DFT results

According to HSE06, bismuth monophosphide (R3m, No. 160) (at 0.5 GPa) (remark: doubtful: it includes the strain energy of another functional's geometry) has an enthalpy relative to the C2/m phase of 26.49 meV atom⁻¹.